DFT results

DFT-r2SCAN gives TiZr6GeO16 in C2 a mh* (harmonic average over directions) of 1.911 m_0.
DFT-PBE predicts that Cd4Sc in I4/m (-3% strain applied along the [001] axis) (remark: doubtful: it includes the strain energy of another functional's geometry) has an energy difference ΔE with respect to the unstrained lattice of 9.109 meV atom⁻¹.
optB88-vdW predicts that Ge3BrI5 in P3m1 has an elastic stiffness c33 of 24.14 GPa, an elastic stiffness c44 of 5.43 GPa and a Poisson's ratio (Hill) of 0.291.
DFT-PBEsol gives MgSnAs2 in R3m (+0.75% uniaxial strain along [11-20]) an energy difference ΔE with respect to the unstrained lattice of 0.242 meV atom⁻¹ and a σ (uniaxial, tension positive) of 0.378 GPa.
In experiments on CdTe (zincblende, F-43m), the hole mass is 0.66 m_e. PBE+SOC predicts that wurtzite cadmium telluride in P6_3mc has a mh* (harmonic average over directions) of 0.111 m_0.
DFT-PBEsol predicts that ordered Ge0.25Si0.75O2 in C2/m (-0.5% (100) biaxial strain) has an effective mass of electrons of 0.45 m_0.
DFT-PBE predicts that Ni2PdRuGe4 in Pm (+2.25% (100) biaxial strain) has a cell volume per atom of 15.1 Å³/atom.
As measured, MoP (P-6m2) has a density of 7.34 g/cm³. DFT-PBEsol predicts that molybdenum phosphide in P6_3/mmc has a ρ_calc of 7.453 g cm⁻³, an average nearest-neighbor distance of 2.435 Å, an a-axis lattice constant of 3.205 Å, a unit-cell parameter c of 12.72 Å and an average P-site bond length (6 nearest neighbors) of 2.439 Å.
PET-OMAD-S (machine-learned potential) gives Zr2N in P4_2/mnm (+2.4% strain applied along the [001] axis) a cell volume per atom of 15.9 Å³/atom.
DFT-r2SCAN gives YNi2B2C in I4/mmm a density of states N(E) averaged over approximately EF ± 0.2 eV of 0.462 states/eV per atom.
rev-vdW-DF2 gives Cu2GeTe3 in Cc a density of states N(E) averaged over approximately EF ± 0.4 eV of 0.249 states/eV per atom.
Tersoff (force field) gives wurtzite SiGe in P63mc (-2.25% uniaxial strain along [1-100], other dimensions held) an energy difference ΔE with respect to the unstrained lattice of 5.732 meV atom⁻¹ and a σ (uniaxial, tension positive) of -3.860 GPa.